Computed values

formula; space group; case; theory; result
In₂B₂PAs₃ (010); Cm; 7.5 Å film; DFT-r2SCAN; calculated energy gap 0.5 eV
Ba₃Sc₄O₉; R3̄m; -; HLE16; "calculated maximum bandgap in the neighbourhood of the Fermi energy 3.707 eV; calculated occupied-unoccupied gap 3.707 eV"
LiBeN (001); P2₁/c; 7.1 Å film; PBEsol+D3(BJ); EA 3.6 eV
Y₂IrNi (010); Amm2; 5.8 Å film; DFT-PBEsol; surface energy γ 1.7 J m⁻²